Calculated properties

clean Ru(0001), surface Ru atom (bonded to 9 Ru, and to N of the adsorbate; level with the adsorbate-free surface's top heavy atom; one of 2 alike) beside intact adsorbed N2H4, 0.99 nm⁻² coverage / r2SCAN ΔSCF on r2SCAN+rVV10 geometries / E_B(Ru 3d5/2) (E_F = 0, calibrated to one experimental line) 279.82 eV / Ru 3d5/2 binding energy shift relative to the substrate peak -0.17 eV / initial-state contribution to the substrate-referenced ruthenium 3d5/2 binding-energy shift -0.16 eV / final-state contribution to the Ru 3d5/2 core-level shift relative to the substrate peak -0.01 eV